Calculated properties

Ag6MnCl12 [R-3] was studied in HSE, where its calculated energy band gap equals 0.00 eV.
Sc5SbSe5 [C2/m] was studied in r²SCAN, where its C44 equals 34.0 GPa, its C55 equals 55.7 GPa, its C66 equals 34.7 GPa, its C15 equals -11.7 GPa, its C25 equals 1.1 GPa and its C35 equals 17.2 GPa.
Within r²SCAN+rVV10 shifted to the HSE06 gap, RbHf2Br9 [P2/c] is found to have a zero-frequency electronic refractive index of 1.96, an optical dielectric constant of 3.86, a real part of the complex refractive index at 589 nm of 2.03, a Δn(λ → ∞) of 0.012, a Δn(589 nm) of 0.014 and an Abbe number (ν_d) of 20.
Sc3FeGa3Ge2 [P-62m] was studied in r²SCAN, where its total magnetic moment per atom equals 0.00 μB per atom.
ScNiZn11 [C2/m] was studied in r²SCAN, where its Fermi-level density of states equals 0.38 per eV per atom.
Within r²SCAN, Na3Ce2CrS6 [C2/m] is found to have a volume of 22.7 Å3/atom.
Cu3GeTe4 [Pmn21] was studied in r²SCAN+rVV10, where its Fermi-level density of states equals 0.34 per eV per atom.
Within r²SCAN, NbP2 [C2/m] is found to have a C46 of 22.6 GPa.
Hf4Co4Ge7 [I4/mmm] was studied in r²SCAN, where its ω_p equals 2.08 eV, its root-mean-square Fermi velocity equals 2.22 ×10⁵ m/s, its ρλ equals 28.5 ×10⁻¹⁶ Ω m², its smallest principal plasma frequency equals 1.61 eV, its maximum Drude plasma frequency equals 2.80 eV and its resistivity × MFP along the best axis equals 17.3 ×10⁻¹⁶ Ω m².
NaSr3Y(PO4)3F [P-3] was studied in r²SCAN, where its C11 equals 141 GPa, its C12 equals 53.9 GPa, its C13 equals 45.3 GPa, its C33 equals 167 GPa, its C44 equals 33.0 GPa and its C14 equals 5.0 GPa.
Within r²SCAN+rVV10, NaCuBr4 [P2_1/c] is found to have a Cu 3d orbital occupancy per atom of 9.4, a VBM-referenced center of mass of the occupied Cu 3d partial DOS of -2.82 eV, a Br 4p orbital occupancy per atom of 5.4 and a VBM-referenced center of mass of the occupied Br 4p partial DOS of -1.79 eV.
MgTa2O6 [Pbcn] was studied in r²SCAN, where its C11 equals 241 GPa, its C12 equals 113 GPa, its C13 equals 119 GPa, its C22 equals 235 GPa, its C23 equals 86.4 GPa and its C33 equals 296 GPa.